First-principles data

compound, symmetry, case, method, remark, result
Zr₂AuAg, P4mm, "(110) face, d_slab = 9.8 Å", r²SCAN, -, E_vac − EF 4.18 eV
FeCr2Se4, C2/m, "(110) surface, 10.2 Å film", LDA, -, density of states within about 0.2 eV of the Fermi energy 0.906 states/eV per atom; near-EF spin polarization -15.92 %; largest local magnetic moment (spin contribution) 3.078 μB
Co₂AlSi₂, P3̄m1, "Sb substitutional on Si (Sb_Si), 1-in-18 replacement", vdW-DF3-opt1, doubtful: it includes the strain energy of another functional's geometry, ΔE_sub 1.67 eV
B₄PAs₂Sb, Cm, -, r²SCAN, -, atomic volume 14.2 Å^3/atom
Sc2HfGe2, P4/mbm, "(100) surface, 7.1 Å film", r²SCAN, -, density of states within about 0.2 eV of the Fermi energy 1.385 states/eV per atom
NbPd₁₄Au, P4/mmm, "neutral antisite Nb on the Pd sublattice (Nb_Pd) (site 2 of 5), calculated in a cell of 32 atoms", r²SCAN, -, mean outward displacement of first-shell atoms from the defect site -0.052 angstrom; greatest distance moved by any host atom 0.061 angstrom
InGa₇P₅As₃, Cm, -, PET-OMAD-S (machine-learned potential), -, ΔHf -0.34 eV atom⁻¹
RhPd3, I4/mmm, "Co substituting for Pd (site 1 of 2), 1 in 24", r²SCAN, -, density of states within about 0.4 eV of the Fermi energy 1.086 states/eV per atom; near-EF spin polarization -29.73 %; net μ_spin per cell 22.11 μB; largest local magnetic moment (spin contribution) 2.410 μB
TaSn₂, P6₂22, "(0001) face, d_slab = 12.3 Å", MACE-MPA-0 (machine-learned potential), -, specific surface energy 0.92 J/m2
Co2Ni3Cu, P-3m1, "(0001) surface, 18.2 Å film", GGA-PBEsol, -, density of states within about 0.2 eV of the Fermi energy 1.219 states/eV per atom; near-EF spin polarization -68.91 %; largest local magnetic moment (spin contribution) 1.713 μB
Ba₃MnSb₂O₆, P3̄, "Cs substitutional on Ba (Cs_Ba) (9-fold site), 1-in-9 replacement", r²SCAN, -, "length of lattice vector a 5.905 angstrom; cell length c 7.054 angstrom; doped-site bond distance d_avg, averaged over the 9 nearest neighbours 3.069 angstrom; per-atom volume change ΔV/V0 1.927 %"
MgMnIn₄S₈, R3m, -, GGA-PBEsol, not the ground state, density of states within about 0.4 eV of the Fermi energy 0.119 states/eV per atom; near-EF spin polarization 72.04 %; largest local magnetic moment (spin contribution) 4.234 μB